Calculated properties

InGaZnO4 (amorphous), O atom (of a hydroxyl; neighbours Zn at 1.99 Å (which has 4 O), Zn at 2.04 Å (6 O), In at 2.15 Å (6 O); H at 1.007 Å; 1.01 Å from the defect) at interstitial H (charge +1; as a hydroxyl; nearest metals Zn at 2.3 Å, Zn at 2.3 Å, Zn at 2.6 Å, Zn at 2.6 Å and In at 2.8 Å); r2SCAN (remark: not checked against measurements; a learned potential made the glass; without the cell's charged background, about 0.2 eV higher per unit of positive charge; with the core hole its sign may differ); O 1s binding energy shift without final-state effects, relative to the O average in the defect-free film 0.39 eV; initial-state oxygen 1s core-electron binding energy minus that of the same atom without the defect 0.85 eV